Computed values

Calculations on Ga4PAs2Sb (Cm) (at the lattice parameters of In4PAs2Sb) with DFT (PBE) yield a calculated band gap of 0.00 eV.

Calculations on Fe13Ge3 (Pm-3m) with DFT (PBEsol) yield a calculated band gap of 0.00 eV.